Simulation summary

crystal, symmetry, method, remark, energy of mixing from Si2N2O and Si2As2O in the Cmc21 structure [meV/atom]
Si2AsNO, P21, TM, doubtful: it includes the strain energy of another functional's geometry, 145.1